Simulation summary

At the r2SCAN meta-GGA level, the (10$\bar{1}$1) hexagonal Zr$_{5}$Sb$_{3}$P surface (P6$_{3}$/mcm, No. 193) (top layer half a layer of Zr$_{2}$P, then ZrSb, ZrSb, ZrSb, Zr$_{2}$P and Sb) shows a tensile surface stress averaged over directions of 1.6 N/m.
According to r2SCAN+rVV10, the (010) monoclinic C$_{12}$H$_{6}$KN$_{4}$O$_{2}$S surface (P2$_{1}$/m, No. 11) (top layer O, then KC$_{12}$N$_{4}$H$_{6}$S) has a tensile surface stress averaged over directions of -0.1 N/m.
According to r2SCAN meta-GGA, the (10-110) surface of Zr5C4N (R-3m) (ending in Zr5C4N over Zr5C4N) has a tensile surface stress averaged over directions of 2.7 N/m.
According to r2SCAN+rVV10, the (100) monoclinic Mg(ClO$_{4}$)$_{2}$·2H$_{2}$O surface (C2/m, No. 12) (top layer O, then O and 2 H) has a tensile surface stress averaged over directions of 0.1 N/m.
According to r2SCAN+U, a (101) slab of triclinic Na$_4$CoO$_4$ (P$\bar{1}$, no. 2) (outermost layer Na, subsurface NaO) has a tensile surface stress averaged over directions of 0.3 N/m.
According to r2SCAN meta-GGA, the (001) triclinic MoPrO$_{4}$Br surface (P$\bar{1}$, No. 2) (top layer Br, then O) (remark: 4f levels left out) has a tensile surface stress averaged over directions of 1.2 N/m.
According to r2SCAN meta-GGA, the (100) tetragonal Pt$_{3}$Ni surface (P4/mmm, No. 123) (top layer half a layer of NiPt, then 2 Pt) has a tensile surface stress averaged over directions of 3.2 N/m.
At the r2SCAN meta-GGA level, the (101) anti-ThCr2Si2-type BiGd$_{2}$O$_{2}$ surface (top layer half a layer of Bi, then O) shows a tensile surface stress averaged over directions of 0.0 N/m.